Calculated properties

VLiSe2 (space group R-3m, No. 166), under an applied pressure of 6 GPa | PET-OMat-S (machine-learned potential) | volume 17 Å³/atom